DFT results

AgIn3IrPtY3 [P3, No. 143], In_i (q = 0) center, supercell of 27 atoms by DFT-r2SCAN → electronic density of states near the Fermi level (within about 0.4 eV) 0.471 states/eV per atom
W2Mo5 [I4/mmm], neutral W-on-Mo antisite (next to 8 Mo), 35-atom cell by DFT-PBEsol → electronic density of states near the Fermi level (within about 0.4 eV) 0.584 states/eV per atom
ordered Hf0.75Zr0.25S1.75Te0.25 [P3m1, No. 156], Bi_Zr center, 1 out of 4 by r2SCAN+D3(BJ)-ATM → electronic density of states near the Fermi level (within about 0.4 eV) 0.128 states/eV per atom
W3Ir [Pm-3n] by DFT-PBEsol → electronic density of states near the Fermi level (within about 0.4 eV) 0.965 states/eV per atom, modulus of rigidity (Hill average) 145.4 GPa, Young's modulus E in the Hill approximation 381.5 GPa, C11 648.6 GPa, C12 183.5 GPa, C44 105.1 GPa
AsGe3La8Te4 [R-3m, No. 166], V_Te (q = 0) center (site 2 of 2), supercell of 32 atoms by DFT (LDA) → electronic density of states near the Fermi level (within about 0.4 eV) 0.396 states/eV per atom
Co4Rh4Ru [Cm, No. 8] by DFT-r2SCAN → electronic density of states near the Fermi level (within about 0.4 eV) 1.193 states/eV per atom, spin polarization around the Fermi energy -18.61 %, largest local spin magnetic moment μ_spin 2.012 μ_B
C3NTi2V2 [R-3m, No. 166], Fe_V center, 1 out of 8 by DFT (LDA) → electronic density of states near the Fermi level (within about 0.4 eV) 0.416 states/eV per atom
Fe3CoSi4 [R3], neutral Si-on-Co antisite, 32-atom cell by DFT-r2SCAN → electronic density of states near the Fermi level (within about 0.4 eV) 0.380 states/eV per atom, spin polarization around the Fermi energy -18.50 %, total spin moment ms of the cell 7.316 μ_B, largest local spin magnetic moment μ_spin 1.046 μ_B
AlNi4PPd [P4/mmm, No. 123], Ga_Al center, 1 out of 4 by DFT-PBEsol → electronic density of states near the Fermi level (within about 0.4 eV) 0.303 states/eV per atom
La3P2Rh9 [P-3m1, No. 164] by DFT-HSE06 → electronic density of states near the Fermi level (within about 0.4 eV) 0.504 states/eV per atom
Ba8Bi5Te [I-4, No. 82], P_Bi center (site 2 of 2), 1 out of 10 by DFT-r2SCAN → electronic density of states near the Fermi level (within about 0.4 eV) 0.687 states/eV per atom
TaNb2Si2 [P4/mbm] by DFT (LDA) → electronic density of states near the Fermi level (within about 0.4 eV) 0.552 states/eV per atom
AgCa2Pd3Sb4 [P-4m2, No. 115], V_Ca (q = 0) center, supercell of 30 atoms by DFT-PBEsol → electronic density of states near the Fermi level (within about 0.4 eV) 0.444 states/eV per atom
N3NbTa2 [P63/mmc, No. 194], V_Nb (q = 0) center, supercell of 48 atoms by DFT-r2SCAN → electronic density of states near the Fermi level (within about 0.4 eV) 0.289 states/eV per atom
N2TaY [R-3m, No. 166], O_N center, 1 out of 14 by DFT (LDA) → electronic density of states near the Fermi level (within about 0.4 eV) 0.339 states/eV per atom
Au2NiZn [P4/mmm, No. 123], Au_Zn (q = 0) center, supercell of 32 atoms by r2SCAN+rVV10 → electronic density of states near the Fermi level (within about 0.4 eV) 0.450 states/eV per atom
Ge7Rh5 [I4mm, No. 107], Pb_Ge center (site 1 of 3), 1 out of 21 by DFT-HSE06 → electronic density of states near the Fermi level (within about 0.4 eV) 0.309 states/eV per atom
CGeSi2 [Pmn21, No. 31] by DFT-PBEsol → electronic density of states near the Fermi level (within about 0.4 eV) 0.169 states/eV per atom, alloy formation enthalpy from the Pmmn parent compounds CSi3 and CGe3 3.796 meV atom⁻¹
Ba2Mg17 [R-3m, No. 166], V_Mg (q = 0) center (12-fold site), supercell of 38 atoms by DFT-PBEsol → electronic density of states near the Fermi level (within about 0.4 eV) 0.535 states/eV per atom
Hf5Sb4 [I4/m, No. 87] by MS1 → electronic density of states near the Fermi level (within about 0.4 eV) 0.835 states/eV per atom
ordered TaMoSe3.5Te0.5 [Pm, No. 6], Mo_Ta (q = 0) center (next to 4 Se and 2 Te), supercell of 24 atoms by DFT-r2SCAN → electronic density of states near the Fermi level (within about 0.4 eV) 0.480 states/eV per atom
Al2Se2Te [Immm, No. 71] by DFT (LDA) → electronic density of states near the Fermi level (within about 0.4 eV) 0.374 states/eV per atom
L10 manganese aluminum, Cd_Al center, 1 out of 16 by DFT-HSE06 → electronic density of states near the Fermi level (within about 0.4 eV) 0.412 states/eV per atom, spin polarization around the Fermi energy -38.50 %, largest local spin magnetic moment μ_spin 4.046 μ_B
LiRu2Zn3Zr6 [I4mm, No. 107] by DFT-r2SCAN → electronic density of states near the Fermi level (within about 0.4 eV) 0.569 states/eV per atom, modulus of rigidity (Hill average) 53.42 GPa, Young's modulus E in the Hill approximation 139.8 GPa, alloy formation enthalpy from the P4/mmm parent compounds Zr3RuZn2 and Zr3RuLi2 -24.54 meV atom⁻¹, VRH Poisson's ratio 0.309, longitudinal sound speed in the polycrystalline material 5.132 km/s